| formula | case | functional | remark | result |
|---|---|---|---|---|
| AlH(CH3)2 adsorbed on Al/Ni-terminated NiAl(110) precovered with 1.2 iPr-amd per nm² | 1.64 nm² cell, iPr-amd: N,N'-diisopropylacetamidinate | RPBE//rev-vdW-DF2 | the same calculation in rev-vdW-DF2 missed its lab check on clean surfaces | adsorption energy (negative values indicate binding) -0.62 eV |
| single Cl atom on CoSi(100) (Co/Si termination) with 4.3 preadsorbed PF₃ per nm² | surface cell area 1.17 nm² | r²SCAN+rVV10//rev-vdW-DF2 | the same calculation in rev-vdW-DF2 missed its lab check on clean surfaces; the slab's lower magnetic state isn't used | adsorption energy (negative values indicate binding) -3.56 eV; E_ads − E_ads(clean surface), positive if weaker -0.01 eV |
| PtF₄ on Pt(111) | - | optB88-vdW//rev-vdW-DF2 | the same calculation in rev-vdW-DF2 missed its lab check | adsorption energy (negative values indicate binding) -2.87 eV; formation energy w.r.t. Pt(s) + HF(g) + H₂(g) 2.67 eV |
| atomic F adsorbed on Ru/Si-terminated CsCl-type RuSi(110) precovered with 14.4 Ru per nm² | 0.97 nm² cell | RPBE//rev-vdW-DF2 | the same calculation in rev-vdW-DF2 missed its lab check on clean surfaces; the surface itself rearranges; the program warned about an electronic state | adsorption energy (negative values indicate binding) -4.35 eV; E_ads − E_ads(clean surface), positive if weaker -0.04 eV |
| ZrCp(NMe2)3 adsorbed on hydroxylated monoclinic HfO2(001), with 7.6 bridging OH per nm² | coverage 0.95 per nm², intact | ωB97M-V//r²SCAN+rVV10 | not checked against measurements; at best metastable, as a reacted form is lower in r2SCAN+rVV10 | E_ads (negative for stable adsorption) -1.61 eV |
| GeH₄ adsorbed on fluorinated rutile TiO₂(110) with 5.2 terminal and 5.2 bridging F per nm² | non-dissociative adsorption, θ = 0.87 nm⁻² | rev-vdW-DF2//r²SCAN+rVV10 | not checked against measurements; depends on the slab's thickness; the surface is metastable, as it has a lower form; at best metastable, as a reacted form is lower in r2SCAN+rVV10 | E_ads (negative for stable adsorption) -0.15 eV |
| Al(N(CH3)2)I2 adsorbed on Al/Cu-terminated θ-CuAl2(101) | - | rev-vdW-DF2 | this method missed its lab check | adsorption energy (negative values indicate binding) -2.31 eV; formation energy (reference states: Al(s), CH₄(g), NH₃(g), HI(g), H₂(g)) -2.63 eV |
| H2 adsorbed on Si-terminated PtSi(011) (axes b < a < c) precovered with 12.7 Pt per nm² | 1.58 nm² cell | r²SCAN+rVV10//rev-vdW-DF2 | the same calculation in rev-vdW-DF2 missed its lab check on clean surfaces; the surface itself rearranges; the layer rearranges into a lower form than its reference; it may split as it lands; the layer is metastable | adsorption energy (negative values indicate binding) -0.32 eV |